Simulation summary

Within DFT (PBEsol), the neutral aluminum vacancy (next to 9 Al and 2 Ru) in RuCoAl12 (Amm2, No. 38) (supercell size: 28 atoms) is found to have an average DOS within approximately ±0.4 eV of the Fermi level of 0.320 states/eV per atom. Within DFT (PBE), the (11-20) CdSnTe3 surface (R3m, No. 160) (6.5 Å thick) is found to have an IP of 5.06 eV.